DFT results

When Ga8TeSe7 (P3m1) (-0.8% biaxial strain in the (0001) plane) is calculated with PBEsol+D3, the mean electron mass is 0.10 electron masses.

When titanium orthosilicate (TiSiO<sub>4</sub>) (Cmmm, no. 65) is calculated with revPBE, the mean electron mass is 0.86 electron masses.

We ran GGA-PBEsol on SiO2 (P6422) (-3.6% biaxial strain in the (11-20) plane, other dimensions held) and found that its mean electron mass is 0.53 electron masses. As measured, SiO2 (amorphous) has an electron mass of 0.5 m_e (film, tunnelling effective mass, thermally grown thin oxide, Fowler-Nordheim tunnelling).

When cuprite (cuprous oxide) is calculated with GGA-PBEsol, the mean electron mass is 0.94 electron masses. Experiment gives it an electron mass of 0.99 m_e (cuprite, polaron mass, before polaron correction).